| Crystal | Space group | Case | Method | Remark | ΔEf [eV] |
|---|---|---|---|---|---|
| rhombohedral C₄Si | R3̄m | neutral point defect V_C (site 4 of 4), 70-atom supercell, C-rich conditions | DFT-PBEsol | - | 4.2 |
| MgZnRh4O8 | F-43m | neutral Mg-on-Rh antisite, 28-atom cell, from the pure elements | DFT-PBEsol | - | -4.7 |
| cubic Cs₂AgBiF₆ | Fm3̄m | neutral point defect Ag_Cs, relative to the pure elements, supercell of 30 atoms | DFT-PBEsol | - | 4.4 |
| SnSi2 | P3m1 | neutral Si-on-Sn antisite (site 2 of 4), 36-atom cell, Sn-rich | DFT-r2SCAN | - | -0.5 |
| tetragonal Pb₂CdSn₃Te₆ | P4/mmm | neutral point defect Cd_Te (next to 1 Cd, 1 Pb and 4 Sn), relative to the pure elements, supercell of 24 atoms | PET-OMat-S (machine-learned potential) | - | 1.3 |
| triclinic Sc₄Se₃Te₃ | P1 | neutral point defect V_Se (site 1 of 2), relative to the pure elements, supercell of 30 atoms | DFT-PBEsol | - | 2.3 |
| monoclinic GeSiO₄ | P2₁ | neutral point defect V_O (site 4 of 4), relative to the pure elements, supercell of 24 atoms | PBE+D3(BJ) | doubtful: it includes the strain energy of another functional's geometry | 3.9 |
| PbSi5C6 | P3m1 | neutral Pb-on-Si antisite (site 5 of 5), 36-atom cell, from the pure elements | DFT-r2SCAN | doubtful: it includes the strain energy of another functional's geometry | 3.8 |
| orthorhombic WMo₃Te₈ | Pmm2 | neutral point defect V_Te (site 3 of 4), relative to the pure elements, supercell of 24 atoms | rVV10 | - | 2.7 |
| Zr3GeO8 | I-42m | neutral O vacancy (3-fold site), 24-atom cell, from the pure elements | DFT-r2SCAN | doubtful: it includes the strain energy of another functional's geometry | 6.5 |
| rhombohedral RbLaS₂ | R3̄m | neutral point defect V_S, relative to the pure elements, supercell of 28 atoms | DFT-r2SCAN | doubtful: it includes the strain energy of another functional's geometry | 5.3 |
| orthorhombic SnGe₃Si₂N₈ | Imm2 | neutral point defect Sn_Si, relative to the pure elements, supercell of 28 atoms | DFT-PBEsol | - | 3.8 |